Zr2AlB6 in R-3m
functional: PET-OMAD-S (machine-learned potential)
transverse speed of sound in a polycrystal: 5.803 km/s
elastic Debye temperature: 893.2 K

NaInS2 in R-3m
functional: HSE06
computed smallest direct gap: 3.078 eV

MoPt3Zn2 in P4/mmm
functional: PET-OMat-S (machine-learned potential)
formation energy: -0.5 eV/atom

NaAgGa2O4 in R-3m, m/n superlattice, m = 2, n = 2
functional: PBEsol
volume: 12 Å³/atom